DFT results

r²SCAN predicts that CoFe3Ti4 (No. 229) (remark: doubtful) has a magnetization M of 0.1 μ_B/atom.
GGA-PBE predicts that AlCuCoV (No. 99) has a magnetization M of 0.1 μ_B/atom.
PBE+D3(BJ) predicts that VOBr (Pmmn) has a magnetization M of 0.7 μ_B/atom.
LDA predicts that NiCoFe2 (No. 8) has a magnetization M of 1.8 μ_B/atom.
LDA gives MnCrTe2 (No. 164) a magnetization M of 1.8 μ_B/atom.
BLYP predicts that a (001) slab of VO2(R) (7.1 Å slab) has a magnetization M of 0.2 μ_B/atom.
optB88-vdW gives CoNi (R-3m) a magnetization M of 1.1 μ_B/atom. Experimentally, Co0.5Ni0.5 (alloy, fcc, Fm-3m) has a saturation moment per atom of 1.173 μB (298 K).
GGA-PBE predicts that a (111)-oriented slab of Ga6MnLa2 (thickness: approx. 10 Å, indexing: ordered cell, substitution: Ge for outermost Ga) has a magnetization M of 0.3 μ_B/atom.
rev-vdW-DF2 gives CrBiS2Br2 (No. 25) a magnetization M of 0.5 μ_B/atom.
GGA-PBEsol gives hexagonal close-packed Ni (0001) (10.0 Å slab) a magnetization M of 0.6 μ_B/atom.
GGA-PBE predicts that Cu3Co (001) (No. 63) (7.0 Å slab) has a magnetization M of 0.4 μ_B/atom.
GGA-PBE predicts that FeNi (11-20) (No. 187) (8.6 Å slab) has a magnetization M of 1.7 μ_B/atom.
LDA gives CoRu3 (001) (No. 12) (13.7 Å slab) a magnetization M of 0.1 μ_B/atom.
GGA-PBE gives CoRh (11-20) (No. 166) (3.9 Å slab) a magnetization M of 1.3 μ_B/atom.
GGA-PBE gives the (110) surface of MnPtSb (F-43m) (6.6 Å film) a magnetization M of 1.3 μ_B/atom.
GGA-PBEsol gives a sheet of MgFeClBr3 a magnetization M of 0.7 μ_B/atom.